First-principles data

Crystal	System	Theory	Remark	Result
*CH2NH2 → *CH2NH + *H on the Al/Sc-terminated Al3Sc(111) facet	-	optB88-vdW//rev-vdW-DF2	not checked against measurements	Δ_rE for separately adsorbed species -0.63 eV
H-elimination step cyclo[CH2CH2CH2CH2CH2]* → cyclo[CH2CH2CH2CH2CH]* + H* on an Rh(211) slab	-	optB88-vdW//rev-vdW-DF2	not checked against measurements	Δ_rE for separately adsorbed species -0.25 eV
otherwise clean silicon(001)-2×1, strained by −1.5% in-plane	reaction BH2* → BH* + H* (decomposition of an adsorbed fragment; the group's H moves to a surface Si atom that is three or more bonds from its site, and its B atom bonds to a surface Si atom that is two bonds from its site) at the two atoms of one dimer (Si-BH2 and Si-H), surface supercell of 2.29 nm²	r2SCAN+rVV10	not checked against measurements; a state with two lone dangling bonds may have a lower, spin-polarized form; the initial surface has a lower form; the surface rearranged as it relaxed	energy of reaction -0.91 eV
the reaction SiHI2* → SiI2* + H* on Si-terminated Mo3Si(110)	-	RPBE//rev-vdW-DF2	not checked against measurements	Δ_rE for separately adsorbed species 0.33 eV
amorphous Si3N4 with 4.3 NH2 and 4.3 NH per nm²	reaction [C2H3O2]* + Hf(NMe2)4 → NMe2* + [C2H3O2]Hf(NMe2)3 (Hf(NMe2)4 = tetrakis(dimethylamido)hafnium) at a full inhibitor layer of acetic acid (bound by AcOH + NH2* → C2H3O2* + NH3; 4.3 per nm²), less one molecule per cell,, 1.16 nm² cell	optB88-vdW//r2SCAN+rVV10	not checked against measurements; its edge-sharing tetrahedra may be unusually reactive; one patch of a glass that a learned potential made; the separated products may be too high; the slab has a lower form	overall energy change of reaction from isolated reactants to isolated products -0.88 eV
*CH2NCH → *CHNCH + *H on the Al/Co-terminated CoAl(110) facet	-	RPBE//rev-vdW-DF2	not checked against measurements	Δ_rE for separately adsorbed species 0.23 eV
elementary step SiClF2* → SiClF* + F* on the Ru/Si-terminated (110) surface of RuSi in the CsCl structure type	-	RPBE//rev-vdW-DF2	not checked against measurements	Δ_rE for separately adsorbed species 0.65 eV
reaction Mo(C6H6)* → Mo(cyclo[CCHCHCHCHCH])* + H* on Mo(110)	-	r2SCAN+rVV10//rev-vdW-DF2	this method puts whole depositions too far uphill	Δ_rE for separately adsorbed species -0.45 eV
CF3(ads) → CF2(ads) + F(ads) on the Ru(0001) surface	-	RPBE//rev-vdW-DF2	not checked against measurements	Δ_rE for separately adsorbed species -0.40 eV
non-crystalline Al2O3 with 7.2 surface OH groups per square nanometer	reaction [C2H3O2]* + Mo(PhEt)2 → [C2H3O2]Mo(PhEt)* + PhEt (Mo(PhEt)2 = bis(ethylbenzene)molybdenum) at a full inhibitor layer of acetic acid (bound by AcOH + OH* → C2H3O2* + H2O; 5.4 per nm²), supercell area of 1.11 nm²	rev-vdW-DF2//r2SCAN+rVV10	not checked against measurements; one patch of a glass that a learned potential made; the reference layer relaxed to a lower form; the slab has a lower form	overall energy change of reaction from isolated reactants to isolated products 1.11 eV
vitreous SiO2	reaction Si-O + H2 → Si-H + H-O of one molecule with one Si-O bond, single typical site: bond length 1.63 Å, Si under attack with 4 O neighbors, departing O with 2 Si neighbors and a bond angle of 142°	PBE0-D3(BJ) on r2SCAN+rVV10 geometries	the same calculation in r2SCAN+rVV10 missed its lab check on reaction energies; a learned potential made the glass	reaction energy ΔE referenced to the isolated molecule and the bare glass, negative if favorable 1.29 eV
reaction (Cp)* → CHCHCHCHCH* on Si-terminated CoSi2(111)	-	rev-vdW-DF2	not checked against measurements	Δ_rE for separately adsorbed species -0.07 eV
reaction Pt(MeCp)(CH3)3* → Pt(MeCp)(CH2)(CH3)2* + H* on Pt(111)	-	r2SCAN+rVV10//rev-vdW-DF2	this method puts whole depositions too far uphill	Δ_rE for separately adsorbed species -1.83 eV
the reaction CH3C(O)O* → CH2C(O)O* + H* on Ir(211)	-	optB88-vdW//rev-vdW-DF2	not checked against measurements	Δ_rE for separately adsorbed species 0.32 eV
CoCl2* + SiCl3* → CoCl* + SiCl4* step on the (100) surface of CoSi with mixed Co/Si termination	-	RPBE//rev-vdW-DF2	this method puts whole depositions too far uphill	Δ_rE for separately adsorbed species 1.27 eV
non-crystalline TiO2 with 4.1 surface OH groups per square nanometer	reaction SiMe3(NMe2) → SiMe3* + NMe2* (SiMe3(NMe2) = (dimethylamino)trimethylsilane), supercell area of 1.46 nm²	rev-vdW-DF2//r2SCAN+rVV10	not checked against measurements; one patch of a glass that a learned potential made	adsorbed-product state energy with respect to the isolated reactants (with annealing of the surface) -1.13 eV